First-principles data

## bcc Mo Σ3 (111)[1-10] symmetric tilt grain boundary containing Y solute, 0.69 nm² per solute atom
DFT (r2SCAN) results
remark: this method missed its lab check
segregation energy from a substitutional site in bulk Mo (negative if bound) (most stable site): -1.33 eV